{"compound": "InGaZnO₄ (amorphous, low density, 5.53 g/cm³)", "system": "Ga atom (neighbours O at 1.80, 1.84 and 1.87 Å; H at 1.72 Å; nearest metal In at 3.15 Å; 1.72 Å from the defect) at an O vacancy holding one H (charge -1; as H on metal; the missing O was bonded to 2 In, 1 Ga and 1 Zn; nearest metals Zn at 1.9 Å, Ga at 2.0 Å, In at 2.6 Å, In at 2.8 Å and Ga at 3.2 Å)", "method": "HSE06 on r²SCAN geometries", "remark": "such values missed their lab check; a learned potential made the glass; metals trap two of the electrons, and in HSE06 such forms are almost never as stable as charge +1", "quadrupole coupling C_Q of ⁷¹Ga [MHz]": -25.0, "field-gradient asymmetry η": 0.64}
{"compound": "amorphous ternary oxide containing gallium and zinc in a mole ratio of 1 to 1", "system": "Ga atom (with a share of the trapped electrons; neighbours O at 1.93, 1.94 and 1.95 Å; nearest metal Zn at 2.51 Å; 1.57 Å from the defect) at an O vacancy (charge 0; the missing O was bonded to 2 Ga and 1 Zn; nearest metals Zn at 1.6 Å, Ga at 1.6 Å, Ga at 2.7 Å, Zn at 3.7 Å and Ga at 3.7 Å)", "method": "LAK on r²SCAN geometries", "remark": "such values missed their lab check; a learned potential made the glass", "quadrupole coupling C_Q of ⁷¹Ga [MHz]": -24.5, "field-gradient asymmetry η": 0.26}
{"compound": "amorphous ternary oxide containing gallium and zinc in a mole ratio of 2 to 1", "system": "Ga atom (bonded to 4 O; 3.24 Å from the defect) at interstitial H (charge -1; as H on metal; nearest metals Ga at 1.7 Å, Ga at 1.8 Å, Ga at 3.2 Å, Ga at 3.3 Å and Ga at 3.6 Å)", "method": "HSE06 on r²SCAN geometries", "remark": "such values missed their lab check; a learned potential made the glass; usually not the lowest form at this charge; includes a lasting rearrangement of the glass", "quadrupole coupling C_Q of ⁷¹Ga [MHz]": 15.5}
{"compound": "amorphous indium gallium zinc oxide with an atomic ratio of In:Ga:Zn = 1:1:2", "system": "Ga atom (bonded to 4 O at 1.83 to 1.89 Å) (the higher in coupling of 2 such), quenched structure 4, no defects", "method": "LAK on r²SCAN geometries", "remark": "such values missed their lab check; a learned potential made the glass", "quadrupole coupling C_Q of ⁷¹Ga [MHz]": 13.6}
{"compound": "amorphous indium gallium zinc oxide with an atomic ratio of In:Ga:Zn = 2:1:1", "system": "Ga atom (bonded to 5 O at 1.89 to 1.96 Å), quenched structure 2, no defects", "method": "HSE06 on r²SCAN geometries", "remark": "such values missed their lab check; a learned potential made the glass", "quadrupole coupling C_Q of ⁷¹Ga [MHz]": 13.1}
{"compound": "glassy Ga₂O₃", "system": "Ga atom (bonded to 4 O at 1.82 to 1.94 Å), quenched structure 1, no defects", "method": "r²SCAN with semicore states", "remark": "such values missed their lab check; a learned potential made the glass", "quadrupole coupling C_Q of ⁷¹Ga [MHz]": 17.7}
{"compound": "amorphous In-Ga-Zn oxide (In:Ga:Zn = 1:4:1)", "system": "Ga atom (bonded to 5 O; 3.39 Å from the defect) at interstitial H (charge -1; as H on metal; nearest metals Ga at 1.6 Å, Ga at 2.5 Å, In at 2.7 Å, Ga at 2.9 Å and Ga at 3.4 Å)", "method": "LAK on r²SCAN geometries", "remark": "such values missed their lab check; a learned potential made the glass; usually not the lowest form at this charge", "quadrupole coupling C_Q of ⁷¹Ga [MHz]": -8.0}
{"compound": "amorphous ternary oxide containing indium and gallium in a mole ratio of 2 to 1", "system": "Ga atom (bonded to 4 O at 1.81 to 1.88 Å) (the lower in coupling of 2 such), quenched structure 1, no defects", "method": "r²SCAN with semicore states", "remark": "such values missed their lab check; a learned potential made the glass", "quadrupole coupling C_Q of ⁷¹Ga [MHz]": 18.7}
{"compound": "amorphous In-Ga-Zn oxide (In:Ga:Zn = 1:3:2)", "system": "Ga atom (bonded to 5 O; 3.74 Å from the defect) at an O vacancy (charge +2; the missing O was bonded to 2 In, 1 Ga and 1 Zn; nearest metals In at 2.1 Å, Ga at 2.2 Å, Zn at 2.5 Å, Zn at 3.6 Å and In at 3.6 Å)", "method": "HSE06 on r²SCAN geometries", "remark": "such values missed their lab check; a learned potential made the glass; the sign means little, as η is near 1", "quadrupole coupling C_Q of ⁷¹Ga [MHz]": -16.7}
{"compound": "amorphous In-Ga-Zn oxide (In:Ga:Zn = 4:2:3)", "system": "Ga atom (bonded to 4 O at 1.83 to 1.94 Å), defect-free, quenched sample 5", "method": "r²SCAN with semicore states", "remark": "such values missed their lab check; a learned potential made the glass", "quadrupole coupling C_Q of ⁷¹Ga [MHz]": 17.2}
{"compound": "amorphous indium gallium zinc oxide with an atomic ratio of In:Ga:Zn = 1:2:1", "system": "Ga atom (with a share of the trapped electrons; neighbours O at 1.89, 1.91 and 1.95 Å; nearest metal In at 2.64 Å; 1.43 Å from the defect) at an O vacancy (charge 0; the missing O was bonded to 1 In and 2 Ga; nearest metals Ga at 1.4 Å, In at 1.7 Å, Ga at 2.9 Å, Zn at 3.3 Å and Ga at 3.4 Å)", "method": "HSE06 on r²SCAN geometries", "remark": "such values missed their lab check; a learned potential made the glass", "quadrupole coupling C_Q of ⁷¹Ga [MHz]": -17.1, "field-gradient asymmetry η": 0.35}
{"compound": "amorphous ternary oxide containing indium and gallium in a mole ratio of 1 to 1", "system": "Ga atom (bonded to 4 O at 1.83 to 1.90 Å) (the lower in coupling of 2 such), quenched structure 3, no defects", "method": "r²SCAN", "remark": "such values missed their lab check; a learned potential made the glass; the sign means little, as η is near 1", "quadrupole coupling C_Q of ⁷¹Ga [MHz]": -14.5, "field-gradient asymmetry η": 0.94}
{"compound": "amorphous indium gallium zinc oxide with an atomic ratio of In:Ga:Zn = 1:3:6", "system": "Ga atom (bonded to 4 O at 1.83 to 1.92 Å) (the higher in coupling of 2 such), quenched structure 1, no defects", "method": "r²SCAN with semicore states", "remark": "such values missed their lab check; a learned potential made the glass", "quadrupole coupling C_Q of ⁷¹Ga [MHz]": 23.0}
{"compound": "amorphous In-Ga oxide (In:Ga = 1:5)", "system": "Ga atom (bonded to 4 O at 1.84 to 1.88 Å) (the higher in coupling of 2 such), defect-free, quenched sample 1", "method": "HSE06 on r²SCAN geometries", "remark": "such values missed their lab check; a learned potential made the glass", "quadrupole coupling C_Q of ⁷¹Ga [MHz]": 27.4}
{"compound": "amorphous indium gallium zinc oxide with an atomic ratio of In:Ga:Zn = 2:2:1", "system": "Ga atom (bonded to 4 O; 2.51 Å from the defect) at interstitial H (charge -1; as a hydroxyl; nearest metals Ga at 2.5 Å, In at 2.7 Å, Ga at 3.2 Å, In at 3.2 Å and Ga at 3.5 Å)", "method": "r²SCAN", "remark": "such values missed their lab check; a learned potential made the glass; it may ionize in a larger cell; metals trap two of the electrons, and in HSE06 such forms are almost never as stable as charge +1; includes a lasting rearrangement of the glass", "quadrupole coupling C_Q of ⁷¹Ga [MHz]": 18.0, "field-gradient asymmetry η": 0.29}
{"compound": "amorphous indium gallium zinc oxide with an atomic ratio of In:Ga:Zn = 4:1:1", "system": "Ga atom (bonded to 4 O at 1.79 to 1.87 Å), quenched structure 1, no defects", "method": "HSE06 on r²SCAN geometries", "remark": "such values missed their lab check; a learned potential made the glass", "quadrupole coupling C_Q of ⁷¹Ga [MHz]": 13.5}
{"compound": "amorphous indium gallium zinc oxide with an atomic ratio of In:Ga:Zn = 1:1:4", "system": "Ga atom (bonded to 4 O at 1.82 to 1.87 Å), quenched structure 1, no defects", "method": "LAK on r²SCAN geometries", "remark": "such values missed their lab check; a learned potential made the glass", "quadrupole coupling C_Q of ⁷¹Ga [MHz]": -9.4}
{"compound": "amorphous ternary oxide containing gallium and zinc in a mole ratio of 5 to 1", "system": "Ga atom (bonded to 5 O; to 4 O without the defect; 2.47 Å from the defect) at interstitial H (charge +1; as a hydroxyl; nearest metals Ga at 2.3 Å, Ga at 2.4 Å, Ga at 2.5 Å, Ga at 2.5 Å and Ga at 3.1 Å)", "method": "r²SCAN", "remark": "such values missed their lab check; a learned potential made the glass", "quadrupole coupling C_Q of ⁷¹Ga [MHz]": 23.1, "field-gradient asymmetry η": 0.15}
{"compound": "amorphous In-Ga-Zn oxide (In:Ga:Zn = 2:1:2)", "system": "Ga atom (bonded to 4 O; 3.61 Å from the defect) at an O vacancy (charge 0; the missing O was bonded to 1 In, 1 Ga and 2 Zn; nearest metals Zn at 1.6 Å, Ga at 1.8 Å, Zn at 1.8 Å, In at 2.9 Å and Zn at 3.4 Å)", "method": "HSE06 on r²SCAN geometries", "remark": "such values missed their lab check; a learned potential made the glass", "quadrupole coupling C_Q of ⁷¹Ga [MHz]": -21.5}
{"compound": "amorphous indium gallium zinc oxide with an atomic ratio of In:Ga:Zn = 3:1:2", "system": "Ga atom (bonded to 4 O at 1.82 to 1.91 Å), quenched structure 1, no defects", "method": "HSE06 on r²SCAN geometries", "remark": "such values missed their lab check; a learned potential made the glass", "quadrupole coupling C_Q of ⁷¹Ga [MHz]": 13.1}
{"compound": "amorphous ternary oxide containing indium and gallium in a mole ratio of 3 to 1", "system": "Ga atom (bonded to 5 O; 3.46 Å from the defect) at interstitial H (charge -1; as H on metal; nearest metals In at 1.8 Å, In at 2.0 Å, Ga at 3.3 Å, Ga at 3.4 Å and Ga at 3.5 Å)", "method": "r²SCAN", "remark": "such values missed their lab check; a learned potential made the glass; usually not the lowest form at this charge; includes a lasting rearrangement of the glass; the sign means little, as η is near 1", "quadrupole coupling C_Q of ⁷¹Ga [MHz]": -17.9, "field-gradient asymmetry η": 0.93}